Zn-doped rock-salt MgO (2 Zn replacing Mg in 16 formula units) (one quasi-random cell, stress-free, space group Fmmm) was studied in GGA-PBEsol (remark: not checked against measurements), where its softest optical mode frequency at Γ (32 atoms per cell, LO-TO splitting not included) equals 156 1/cm and its frequency of the hardest optical Γ mode in the 32-atom cell with no LO-TO correction equals 573 1/cm. TiO2 in the rutile structure with S occupying 1 of the O sites in 16 formula units (stress-free, space group Fmm2) was studied in GGA-PBEsol (remark: not checked against measurements; the rutile cell can't hold a distortion that may lower it), where its softest optical mode frequency at Γ (48 atoms per cell, LO-TO splitting not included) equals 36 1/cm and its frequency of the hardest optical Γ mode in the 48-atom cell with no LO-TO correction equals 807 1/cm.